DFT results

We ran ωB97M-V//ωB97X-D3(BJ) on gaseous OsO3F2 (name: difluorotrioxoosmium) and found that its energy of the optimised anion relative to the vertically formed anion is -0.31 eV.

We ran ωB97M-V//ωB97X-D3(BJ) on gaseous Rh(OAc)2 (name: bis(acetato)rhodium) and found that its energy of the optimised anion relative to the vertically formed anion is -0.12 eV.

When gaseous SnCl3(NHMe) (name: trichloro(methylamido)tin) is calculated with ωB97M-V//ωB97X-D3(BJ), the energy of the optimised anion relative to the vertically formed anion is -1.47 eV.

We ran ωB97M-V//ωB97X-D3(BJ) on gaseous AsCl2 (name: arsenic dichloride) (remark: a ground state's spin is unsure) and found that its energy of the optimised anion relative to the vertically formed anion is -0.22 eV.

When gaseous Mo(CO)2(CNMe) (name: dicarbonyl(methyl isocyanide)molybdenum) is calculated with ωB97M-V//ωB97X-D3(BJ), the energy of the optimised anion relative to the vertically formed anion is -0.17 eV.

When gaseous TiEtCl (name: chloro(ethyl)titanium) is calculated with ωB97M-V//ωB97X-D3(BJ) (remark: a ground state's spin is unsure), the ΔE for anion relaxation from the neutral geometry to a rearranged structure is -0.05 eV.

When gaseous PtMe (name: methylplatinum) is calculated with ωB97M-V//ωB97X-D3(BJ), the energy of the optimised anion relative to the vertically formed anion is -0.01 eV.

We ran ωB97M-V//ωB97X-D3(BJ) on gaseous NiH2 (name: nickel dihydride) (remark: a ground state's spin is unsure) and found that its energy of the optimised anion relative to the vertically formed anion is -0.57 eV.

When gaseous CrO(OH) (name: hydroxooxochromium) is calculated with ωB97M-V//ωB97X-D3(BJ), the energy of the optimised anion relative to the vertically formed anion is -0.25 eV.

We ran ωB97M-V//ωB97X-D3(BJ) on gaseous NbF4(NHMe) (name: tetrafluoro(methylamido)niobium) and found that its energy of the optimised anion relative to the vertically formed anion is -0.57 eV.

When gaseous MnMe(CO)2 (name: dicarbonyl(methyl)manganese) is calculated with ωB97M-V//ωB97X-D3(BJ) (remark: spin-contaminated), the energy of the optimised anion relative to the vertically formed anion is -0.37 eV.

We ran ωB97M-V//ωB97X-D3(BJ) on gaseous Zn(OEt) (name: ethoxozinc) and found that its energy of the optimised anion relative to the vertically formed anion is -0.21 eV.

When gaseous CoF4 (name: cobalt tetrafluoride) is calculated with ωB97M-V//ωB97X-D3(BJ), the energy of the optimised anion relative to the vertically formed anion is -0.41 eV.

When gaseous OsI4 (name: osmium tetraiodide) is calculated with ωB97M-V//ωB97X-D3(BJ), the energy of the optimised anion relative to the vertically formed anion is -0.87 eV.

When gaseous NiCl2(NH3) (name: amminedichloronickel) is calculated with ωB97M-V//ωB97X-D3(BJ), the energy of the optimised anion relative to the vertically formed anion is -0.08 eV.

When gaseous ZrCp2Cl (name: chlorobis(cyclopentadienyl)zirconium) is calculated with ωB97M-V//ωB97X-D3(BJ) (remark: a ground state's spin is unsure), the energy of the optimised anion relative to the vertically formed anion is -0.09 eV.

We ran ωB97M-V//ωB97X-D3(BJ) on gaseous CoI (name: cobalt monoiodide) (remark: a ground state's spin is unsure) and found that its energy of the optimised anion relative to the vertically formed anion is -0.11 eV.

We ran ωB97M-V//ωB97X-D3(BJ) on gaseous RuOF4 (name: tetrafluorooxoruthenium) (remark: a ground state's spin is unsure) and found that its energy of the optimised anion relative to the vertically formed anion is -0.97 eV.

We ran ωB97M-V//ωB97X-D3(BJ) on gaseous Ni(OAc) (name: (acetato)nickel) (remark: a ground state's spin is unsure) and found that its energy of the optimised anion relative to the vertically formed anion is -0.04 eV.

We ran ωB97M-V//ωB97X-D3(BJ) on gaseous GeOBr (name: bromooxogermanium) and found that its energy of the optimised anion relative to the vertically formed anion is -0.45 eV.

When gaseous Ni(iPr-amd) (name: (N,N'-diisopropylacetamidinato)nickel) is calculated with ωB97M-V//ωB97X-D3(BJ) (remark: spin-contaminated; lacks the spin-orbit correction), the ΔE for anion relaxation from the neutral geometry to a rearranged structure is -0.24 eV.

We ran ωB97M-V//ωB97X-D3(BJ) on gaseous NiCl2(PH3) (name: dichloro(phosphine)nickel) and found that its energy of the optimised anion relative to the vertically formed anion is -0.24 eV.

When gaseous Mo(O)Me (name: methyloxomolybdenum) is calculated with ωB97M-V//ωB97X-D3(BJ) (remark: a ground state's spin is unsure), the energy of the optimised anion relative to the vertically formed anion is -0.02 eV.

We ran ωB97M-V//ωB97X-D3(BJ) on gaseous Cu(OMe)2 (name: dimethoxocopper) and found that its energy of the optimised anion relative to the vertically formed anion is -0.24 eV.